Simulation summary

Calculations on Cu6TaVTe8 in P-4m2, No. 115 with r2SCAN+rVV10 and r2SCAN (remark: signs depend on the cell's orientation) yield a piezoelectric stress constant (e15) of -0.11 C/m2 and a piezoelectric stress constant (e31) of -0.11 C/m2.
Calculations on Zn2In2S5 in R3m, No. 160 (at 300 K) with r2SCAN+rVV10 yield a median mean free path of heat-carrying phonons of 27 nm, a median vg (heat carriers) of 2.1 km/s and a median τph (heat carriers) of 13 ps.
Calculations on ScZn12 in I4/mmm, No. 139 with r2SCAN yield a phonon free energy at 50 K of 26 meV atom⁻¹, a phonon free energy at 100 K of 21 meV atom⁻¹, a phonon free energy at 200 K of -1 meV atom⁻¹, a phonon free energy at 298 K of -35 meV atom⁻¹, a phonon free energy at 600 K of -182 meV atom⁻¹ and a phonon free energy at 1000 K of -436 meV atom⁻¹.
Calculations on LiOH·H2O in C2/m, No. 12 (at 300 K) with r2SCAN+rVV10 yield a phonon frequency below which 50% of the heat is carried of 97 cm-1 and a phonon frequency below which 90% of the heat is carried of 228 cm-1.
With r2SCAN with spin–orbit coupling, we obtain for conduction electrons in LaCuS2 in P2_1/c, No. 14 a maximum S²σ/τ at 300 K of 7.9 ×10¹⁰ W/(m K² s), a maximum S²σ/τ at 600 K of 21 ×10¹⁰ W/(m K² s) and a maximum S²σ/τ at 900 K of 32 ×10¹⁰ W/(m K² s).
With r2SCAN with spin–orbit coupling, we obtain for hole carriers in orthorhombic scandium tungstate (remark: The holes are so heavy that they may hop rather than move in bands, which the calculation assumes) a thermoelectric power at 300 K and a carrier density of 1e+18 cm⁻³ of 711 uV/K, a thermoelectric power at 300 K and a carrier density of 1e+19 cm⁻³ of 512 uV/K, a thermoelectric power at 300 K and a carrier density of 1e+20 cm⁻³ of 316 uV/K and a thermoelectric power at 300 K and a carrier density of 1e+21 cm⁻³ of 128 uV/K.
With r2SCAN with spin–orbit coupling, we obtain for electrons in Sr3Pt2O6 in C2/c (remark: The electrons are so heavy that they may hop rather than move in bands, which the calculation assumes) a thermoelectric power at 600 K and a carrier density of 1e+18 cm⁻³ of -808 uV/K, a thermoelectric power at 600 K and a carrier density of 1e+19 cm⁻³ of -610 uV/K, a thermoelectric power at 600 K and a carrier density of 1e+20 cm⁻³ of -412 uV/K and a thermoelectric power at 600 K and a carrier density of 1e+21 cm⁻³ of -212 uV/K.
Calculations on InSiTe3 in P-31m, No. 162 with r2SCAN with spin–orbit coupling (remark: The undoped crystal's own electrons and holes change the coefficient by 10 μV/K or more up to 10¹⁸ per cm³ at 600 K and up to 10¹⁹ at 900 K, and the second set's often at heavier doping and lower temperature too. Those values, of which some even have their sign reversed, hang on the gap, and on giving electrons and holes the same relaxation time. r2SCAN usually makes a gap too narrow. HSE06 gives these bands a gap of 0.81 eV) yield an intrinsic thermopower at 300 K with a scattering rate proportional to the density of states of 570 uV/K, an intrinsic thermopower at 600 K with a scattering rate proportional to the density of states of 45 uV/K and an intrinsic thermopower at 900 K with a scattering rate proportional to the density of states of -125 uV/K.
With r2SCAN with spin–orbit coupling, we obtain for holes in Lu2Si2O7 in P43212 (remark: The holes are so heavy that they may hop rather than move in bands, which the calculation assumes) a thermoelectric power at 300 K and a carrier density of 1e+18 cm⁻³ of 803 uV/K, a thermoelectric power at 300 K and a carrier density of 1e+19 cm⁻³ of 605 uV/K, a thermoelectric power at 300 K and a carrier density of 1e+20 cm⁻³ of 406 uV/K and a thermoelectric power at 300 K and a carrier density of 1e+21 cm⁻³ of 207 uV/K.
With r2SCAN, we obtain for CuPtPS2 in Cmc21 a volume per atom of 16.6 A^3/atom.
With r2SCAN and r2SCAN+rVV10, we obtain for C2H10As2N2O4 in C2/c, No. 15 an ε(0) of 5.8.
With r2SCAN, we obtain for LaCu7O12 in Im-3, No. 204 an average linear CTE at 1000 K of 10.3 ppm/°C and an average linear CTE at 1300 K of 10.4 ppm/°C.